DFT results

Within ωB97M-V//ωB97X-D3(BJ), the gas-phase reaction HfCpCl3 + cyclo[OSiH2OSiH2OSiH2OSiH2] → Hf(OSiH2OSiH2OSiH2OSiH2Cl)CpCl2 (second reactant: a molecular model of a siloxane ring of four Si; surface modeled: silica) (remark: not checked against measurements) is found to have an enthalpy of reaction at 298 K of -2.7 kJ mol⁻¹, a Gibbs free energy of reaction at 100 °C and 1 bar of 69.8 kJ mol⁻¹, a Gibbs free energy of reaction at 200 °C and 1 bar of 90.3 kJ mol⁻¹, a Gibbs free energy of reaction at 300 °C and 1 bar of 110.7 kJ mol⁻¹ and a Gibbs free energy of reaction at 400 °C and 1 bar of 131.1 kJ mol⁻¹.
Within r2SCAN-D4//PBE0-D3(BJ), the gas-phase reaction TaF4(NEtMe) → TaHF4 + MeN=CHMe (remark: not checked against measurements) is found to have a reaction enthalpy at 298 K of 200.2 kJ mol⁻¹.
Within ωB97M-V//PBE0-D3(BJ), the gas-phase reaction BH2(nPr) → BH3 + propene (remark: not checked against measurements) is found to have a reaction enthalpy at 298 K of 130.7 kJ mol⁻¹, a G(products) − G(reactants) at 298 K and 1 bar of 89 kJ mol⁻¹, a G(products) − G(reactants) at 500 K and 1 bar of 61 kJ mol⁻¹ and a G(products) − G(reactants) at 700 K and 1 bar of 33 kJ mol⁻¹.
the ligand redistribution MoBr₄(g) + AlCl₃(g) → MoBr₃Cl(g) + AlBrCl₂(g) was studied in ωB97M-V//ωB97X-D3(BJ) (remark: not checked against measurements), where its enthalpy of reaction at 298 K equals 7.6 kJ mol⁻¹, its Gibbs free energy of reaction at 100 °C and 1 bar equals -1.4 kJ mol⁻¹, its Gibbs free energy of reaction at 200 °C and 1 bar equals -3.9 kJ mol⁻¹, its Gibbs free energy of reaction at 300 °C and 1 bar equals -6.5 kJ mol⁻¹ and its Gibbs free energy of reaction at 400 °C and 1 bar equals -9.0 kJ mol⁻¹.
Within r2SCAN-D4//PBE0-D3(BJ), the gas-phase reaction SeH(NH2) → Se + NH3 (remark: not checked against measurements) is found to have a reaction enthalpy at 298 K of 108.9 kJ mol⁻¹.
Within ωB97M-V//PBE0-D3(BJ), the gas-phase reaction CH3C(CH2)CH3 → CH3CCH2 + CH3 (remark: not checked against measurements) is found to have a reaction enthalpy at 298 K of 416.7 kJ mol⁻¹.
Within optB88-vdW//PBE0-D3(BJ), the gas-phase reaction Al(CH2CHCH2)Cl2 → Al(CH2CHCH)Cl + HCl (remark: not checked against measurements) is found to have a reaction enthalpy at 298 K of 236.1 kJ mol⁻¹.
Within RPBE//PBE0-D3(BJ), the gas-phase reaction Al(dmap)(CH3)2 → Al(dmap) + C2H6 (dmap: 1-dimethylamino-2-propoxide) (remark: not checked against measurements) is found to have a reaction enthalpy at 298 K of 124.1 kJ mol⁻¹.
the gas-phase silylation Ir(EtCp)(chd) + SiH4 → Ir(SiH3)(chd) + EtCpH (EtCpH: 1-ethylcyclopentadiene, chd: 1,3-cyclohexadiene) was studied in PBE0-D3(BJ)//ωB97X-D3(BJ) (remark: not checked against measurements), where its enthalpy of reaction at 298 K equals 202.3 kJ mol⁻¹.
the gas-phase reaction Al(CH3CH(CH2)CH3)2(dmap) → Al(CH3CH(CH2)CH3)2 + dmap (dmap: 1-dimethylamino-2-propoxide) was studied in r2SCAN+rVV10//PBE0-D3(BJ) (remark: not checked against measurements), where its reaction enthalpy at 298 K equals 532.3 kJ mol⁻¹.
the gas-phase reaction SiF3(NHtBu) → SiF3(NH2) + Me2C=CH2 was studied in r2SCAN-D4//PBE0-D3(BJ) (remark: not checked against measurements), where its reaction enthalpy at 298 K equals 65.3 kJ mol⁻¹.
Within PBE0-D3(BJ), the gas-phase reaction MoF6 + H2 → MoHF5 + HF (remark: not checked against measurements) is found to have a reaction enthalpy at 298 K of 102.9 kJ mol⁻¹ and a reaction entropy change at 298 K, 1 bar of 45 J/(mol K).
the gas-phase reaction Si(OMe)3(OEt) → Si(OH)(OMe)3 + C2H4 was studied in PBE0-D3(BJ) (remark: not checked against measurements), where its reaction enthalpy at 298 K equals 68.6 kJ mol⁻¹ and its reaction entropy change at 298 K, 1 bar equals 163 J/(mol K).
Within r2SCAN-D4//PBE0-D3(BJ), the gas-phase reaction In(NEt2)3 → In(NHEt)(NEt2)2 + C2H4 (remark: not checked against measurements) is found to have a reaction enthalpy at 298 K of 81.7 kJ mol⁻¹.
the gas-phase reaction BiH2(NiPr2) → BiH2(NHiPr) + propene was studied in r2SCAN-D4//PBE0-D3(BJ) (remark: not checked against measurements), where its reaction enthalpy at 298 K equals 61.0 kJ mol⁻¹.
the gas-phase reaction SiH3Et → SiH4 + C2H4 was studied in ωB97M-V//PBE0-D3(BJ) (remark: not checked against measurements), where its reaction enthalpy at 298 K equals 123.8 kJ mol⁻¹, its G(products) − G(reactants) at 298 K and 1 bar equals 86 kJ mol⁻¹, its G(products) − G(reactants) at 500 K and 1 bar equals 61 kJ mol⁻¹ and its G(products) − G(reactants) at 700 K and 1 bar equals 36 kJ mol⁻¹.